Computed values

Task: estimate the r²SCAN+SOC result for trigonal TlYGeBr6 (space group P312, #149).
Answer: r2SCAN band gap with spin-orbit coupling 3.21 eV

Q: What does r²SCAN+SOC give for TlNbF6 (space group Fm-3m)?
A: The r2SCAN band gap with spin-orbit coupling is 4.56 eV.